Calculated properties

Zr2NbMo3 (R-3m) was studied in GGA-PBEsol, where its bulk modulus equals 188 GPa.
InAsS (P21/m) (+0.8% axial strain in the [100] direction) was studied in r²SCAN, where its maximum first-shell bond length around sulfur equals 2.968 Å.